Calculated properties

formula	case	functional	remark	isotropic hyperfine coupling constant of ¹⁷⁷Hf [MHz]	dipolar ¹⁷⁷Hf hyperfine coupling constant T (A∥ = a$_{iso}$ + 2T) [MHz]
monoclinic hafnia	substitutional carbon impurity at the oxygen site, charge +3, spin 1/2, on the O site with 3 Hf at a mean 2.08 Å, about C1 symmetry, nucleus: Hf with 6 O at 2.02 to 2.28 Å and 1 C at 2.45 Å, 2.45 Å from the atom with the most spin	PBEsol on HSE06 geometries	the isotropic part lacks core polarization	60.4	6.91